According to GGA-PBEsol, CaScS$_{2}$ (space group R$\bar{3}$m, rhombohedral) has a resistivity at 300 K of 21.6 μΩ cm. According to r²SCAN, Ta$_{2}$AuZn (space group Cmm2, orthorhombic) has a resistivity at 300 K of 26.6 μΩ cm. At the r²SCAN level, Mg$_{2}$La$_{3}$In (space group Cmmm, orthorhombic) shows a resistivity at 300 K of 123.3 μΩ cm. According to GGA-PBEsol, PtCu (space group P4/nmm) has a resistivity at 300 K of 6.3 μΩ cm. According to r²SCAN, CaAgSi$_{3}$ (space group I4mm, tetragonal) has a resistivity at 300 K of 29.3 μΩ cm. At the GGA-PBEsol level, V$_{3}$MoSi$_{2}$Ge$_{2}$ (space group Pmm2, orthorhombic) shows a resistivity at 300 K of 24.3 μΩ cm. According to r²SCAN, CaSc$_{2}$Pt$_{3}$ (space group P4/mmm, tetragonal) (remark: doubtful) has a resistivity at 300 K of 9.2 μΩ cm. According to GGA-PBEsol, BaPd$_{2}$Al (space group P6$_{3}$/mmc, hexagonal) has a resistivity at 300 K of 24.2 μΩ cm. According to GGA-PBEsol, ZrRuIr$_{6}$ (space group P4/mmm, tetragonal) has a resistivity at 300 K of 14.6 μΩ cm. According to GGA-PBEsol, NbTiCN (space group P2/m, monoclinic) (constrained to the VTiCN lattice) has a resistivity at 300 K of 15.8 μΩ cm. At the r²SCAN level, ZrTiAu (space group Imma, orthorhombic) (remark: doubtful) shows a resistivity at 300 K of 112.4 μΩ cm. According to r²SCAN, CaAl3Zn (space group I4mm) has a resistivity at 300 K of 10.6 μΩ cm.